Computed values

Formula  Case  Method  Remark  Result
amorphous In-Ga-Zn oxide (In:Ga:Zn = 4:2:3)  O atom (neighbours Ga at 1.82 Å (which has 4 O), Zn at 2.04 Å (3 O), In at 2.10 Å (5 O); 2.38 Å from the defect) at an O vacancy (charge +2; the missing O was bonded to 2 In, 1 Ga and 1 Zn; nearest metals Zn at 1.8 Å, Ga at 2.5 Å, In at 2.6 Å, In at 2.7 Å and Zn at 3.5 Å)  LAK on r²SCAN geometries  such values missed their lab check; a learned potential made the glass; the structure isn't a minimum in HSE06  ¹⁷O quadrupolar coupling constant C_Q 4.13 MHz; electric-field-gradient (EFG) asymmetry η 0.19
gaseous [Lu(OEt)3]2  -  PBE0-D3(BJ)  -  shortest Lu-O distance, centre to ligand 1.990 Å; longest Lu–O coordination distance at the Lu center 2.200 Å; IAO charge on the central Lu 1.27 e; q(Lu) of the central atom from Bader analysis 2.21 e; separation of the two central atoms 3.407 Å
amorphous mixed oxide of indium, gallium and zinc in the atomic proportions 1:2:1  O atom (bonded to 3 Ga; 2.73 Å from the defect) at interstitial H (charge -1; as a hydroxyl; nearest metals In at 2.6 Å, Ga at 2.6 Å, In at 2.6 Å, Ga at 2.9 Å and Ga at 3.3 Å)  r2SCAN meta-GGA  not checked against measurements; a learned potential made the glass; metals trap two of the electrons, and in HSE06 such forms are almost never as stable as charge +1; includes a lasting rearrangement of the glass; without the cell's charged background, about 0.2 eV higher per unit of positive charge; with the core hole its sign may differ  initial-state O 1s binding energy relative to the average for oxygen in the defect-free film 0.68 eV; O 1s binding energy shift in the initial-state approximation, relative to the same atom without the defect -0.14 eV
surface-bound HN(CH₃)₂ on silicon-terminated tetragonal WSi₂(112)  -  detailed balance with unit sticking on r²SCAN+rVV10//rev-vdW-DF2  the same calculation in rev-vdW-DF2 missed its lab check on binding energies  log10 k_des (s⁻¹) at 200 °C 0.8; log10 k_des (s⁻¹) at 300 °C 3.6; log10 k_des (s⁻¹) at 400 °C 5.5